Simulation summary

compound & space group & system & functional & remark & substitution energy [eV] \\
\hline
trigonal WNbCN & P3m1, No. 156 & Hf-on-W substitution, 1 in 9 & DFT-PBEsol & doubtful: it includes the strain energy of another functional's geometry & -2.29 \\
WSeTe & - & As substituting for Se in a sheet, 1 in 12 & DFT-PBEsol & - & 1.72 \\
tetragonal MgC2 & I4/mmm, No. 139 & N-on-C substitution, 1 in 16 & DFT-PBE & - & -0.94 \\
trigonal Al3In2ScN6 & P3m1, No. 156 & Zn-on-In substitution (site 1 of 2), 1 in 6 & PET-OMat-S (machine-learned potential) & - & 0.62 \\
orthorhombic Ga & Cmce, No. 64 & substitutional Sn impurity, 1 in 32 & DFT-PBEsol & - & 0.17 \\
MgZn2O3 & R3 & In substituting for Zn (site 2 of 2), 1 in 8 & DFT (LDA) & doubtful: it includes the strain energy of another functional's geometry & 1.10 \\
monoclinic Al5Cu2Ag2Ni & Cm, No. 8 & Sn-on-Al substitution (next to 4 Ag, 1 Cu and 1 Ni), 1 in 15 & DFT-r2SCAN & doubtful: it includes the strain energy of another functional's geometry & 0.83 \\
monoclinic SnAl3Y2Si & Cm, No. 8 & Sb-on-Sn substitution, 1 in 4 & DFT-PBE & doubtful: it includes the strain energy of another functional's geometry & -0.29 \\
rhombohedral Pd3Ti2Si2 & R3m, No. 160 & Hf-on-Ti substitution (11-fold site), 1 in 8 & PET-OMAD-S (machine-learned potential) & - & -0.23 \\
trigonal RbCs5Cl6 & P-3m1, No. 164 & S-on-Cl substitution (site 3 of 3), 1 in 18 & DFT-PBEsol & - & 3.53 \\
rhombohedral CdGePAs & R3m, No. 160 & Si-on-As substitution, 1 in 7 & DFT-PBEsol & - & 0.87 \\
trigonal Zn5CdSTe5 & P3m1, No. 156 & Al-on-Cd substitution, 1 in 4 & DFT-r2SCAN & - & 0.90 \\
2H-SnS2 & P-3m1, No. 164 & Sb-on-Sn substitution, 1 in 9 & PBE+D3 & doubtful: it includes the strain energy of another functional's geometry & 1.05 \\
cubic Sn3SiGe4 & P-43m, No. 215 & B-on-Sn substitution, 1 in 12 & DFT-r2SCAN & - & 1.14 \\
cubic PtCs2H6 & Fm-3m, No. 225 & Sb-on-Pt substitution, 1 in 4 & PET-OMat-S (machine-learned potential) & - & 4.61 \\
coesite (SiO2) & - & Al-on-Si substitution (site 2 of 2), 1 in 8 & DFT-PBEsol & - & 2.44 \\